DFT results

Crystal	Space group	System	Functional	Remark	Substitution energy [eV]
2H-barium nickel trioxide	-	Ti-on-Ni substitution (Ti_Ni), 1/6 substitution	r2SCAN+rVV10	-	-6.55
Ga₇P₃As₄	R3, #146	Hg-on-Ga substitution (Hg_Ga) (site 3 of 3), 1/14 substitution	PBEsol+D3(BJ)	-	1.70
LiZnCl₃	Cmc2₁, #36	Cu-on-Zn substitution (Cu_Zn), 1/6 substitution	PBEsol+D3(BJ)	doubtful: it includes the strain energy of another functional's geometry	2.52
Hg₄SSe₃	P3m1, #156	Sb-on-S substitution (Sb_S), 1/4 substitution	rSCAN	doubtful: it includes the strain energy of another functional's geometry	1.22